r²SCAN with HSE06 band edges predicts that a film of TiSe on 6H-SiC(0001) (remark: this method failed its lab check) has an n-type SBH of 0.22 eV and a p-type SBH of 2.69 eV.

r²SCAN+rVV10 with HSE06 band edges gives Pd4Se(001) (P-421c)/NaI(100) (Fm-3m) (remark: this method failed a lab check: a barrier's change between two metals on one substrate) an n-type SBH of 1.96 eV and a p-type SBH of 2.50 eV.

r²SCAN with HSE06 band edges gives a film of YSe on AlN(10-10) (remark: this method failed its lab check) an n-type SBH of 1.70 eV and a p-type SBH of 3.91 eV.

r²SCAN+rVV10 with HSE06 band edges gives Co(100) (Fm-3m)/AlInP2(001) (P-4m2) [zincblende (100)] (remark: this method failed a lab check: a barrier's change between two metals on one substrate) an n-type SBH of 0.89 eV and a p-type SBH of 1.30 eV.